Simulation summary

At the r²SCAN level, K2ZnPtF6 [Fm-3m] shows a ρ of 5.05 g/cm3, a ΔE vs. competing phases of 204 meV/atom and an atomisation energy per atom of 3.70 eV atom⁻¹.

At the PBE level, Ti6BaS8 [R-3] (spin-restricted) shows a heat of formation of -1.45 eV atom⁻¹.